Computed values

Formula, Space group, System, experiment, Method, Remark, Result
CaPb₃I₈, "P-3m1, trigonal", -, -, PBEsol+D3(BJ), -, volume 37.2 Å³ per atom
MnP-type palladium monosilicide, -, -, formation enthalpy -0.299 eV/atom (298 K), DFT (PBEsol), doubtful: it includes the strain energy of another functional's geometry, E_f -0.60 eV/atom
BaGa₂, "P4/nmm, tetragonal", "Sn_Ga (site 2 of 2), site fraction 1/16", -, DFT (PBE), doubtful: it includes the strain energy of another functional's geometry, substitution energy -0.13 eV
2H-stannic sulfide, -, "nanosheet, 2-layer-thick film", "SnS2 (P-3m1): ionisation energy 6.44 eV (single crystal, 300 K, slight surface contamination, possible band bending, XPS)", PBE+D3(BJ), -, E_vac − E_VBM 6.73 eV